## ZnBeO2 [Pna21]
AFQMC on the volume (with the RPA's size correction) results
volume by AFQMC: 9.08 Å³ per atom
correction by AFQMC to the volume: 0.9 %
bulk modulus by AFQMC: 169.5 GPa